Calculated properties

According to PET-OMat-S+D3(BJ) (machine-learned potential), Cd4Hg2SeSTe4 (C222, no. 21) has a volume per atom of 32.1 A^3/atom.
At the r2SCAN meta-GGA level, AgCu2In5 (Cm) shows a volume per atom of 20.6 A^3/atom.
According to HSE06 hybrid DFT, Ti2Nb2IrCu (P4/mmm, no. 123) (in the Zr2Ti2IrCu lattice) has a calculated band gap of 0.00 eV.
At the DFT-LDA level, NbV2Sb (Cmcm, no. 63) shows an average DOS within approximately ±0.2 eV of the Fermi level of 0.889 states/eV per atom.